DFT results

Crystal	Space group	Theory	Result	experiment
AgCuFeAlTe4	Pmm2	HSE06	theoretical direct gap Eg^dir 0.89 eV; theoretical band-gap energy (incl. SOC) 0.82 eV	-
lithium nickelate (LiNiO2)	P2_1/c	r2SCAN+U	density ρ 4.84 g/cm³; energy relative to competing phases 4 meV per atom	LiNiO2 (layered, R-3m): density 4.8 g/cm³ (theoretical (crystallographic) density)
Y4Fe3CoB4	P-4m2	r²SCAN	bulk modulus B 85 GPa	-
SrCuO	P4/nmm	r²SCAN	ΔEf -1.80 eV atom⁻¹	-